First-principles data

Crystal, Space group, Method, Result
SrScP2O8, C2/m, DFT (r2SCAN), elastic constant C46 1.1 GPa
alarsite (AlAsO4), -, DFT (r2SCAN), elastic constant C11 57.9 GPa; elastic constant C12 17.5 GPa; elastic constant C13 18.7 GPa; elastic constant C33 92.8 GPa; elastic constant C44 35.8 GPa; elastic constant C14 5.4 GPa